| Crystal | Case | Functional | Remark | Quadrupole coupling C_Q of ¹⁷O [MHz] |
|---|---|---|---|---|
| InGaZnO4 (amorphous) | O atom (bonded to 2 In and 1 Ga; to 2 In and 2 Ga without the defect; 3.73 Å from the defect) at an O vacancy holding two H (charge +2; as one H on metal and a hydroxyl; the missing O was bonded to 2 In, 1 Ga and 1 Zn; nearest metals In at 2.0 Å, Zn at 2.1 Å, Ga at 2.3 Å, In at 2.8 Å and Zn at 3.2 Å) | LAK on r2SCAN geometries | such values missed their lab check; a learned potential made the glass | 2.87 |